DFT results

r²SCAN predicts that ScHf₅S₈ (Cm) has a calculated band gap of 0.00 eV. HSE gives BeAl2SiAs4 (I-4) a mean atomic volume of 20.8 A^3/atom. r2SCAN+rVV10 gives Ra(NO3)2 (Pa-3) a mean atomic volume of 15.7 A^3/atom. HSE predicts that Na₂Ca(O₂)₂ (I4̄2d) has a calculated band gap of 4.26 eV.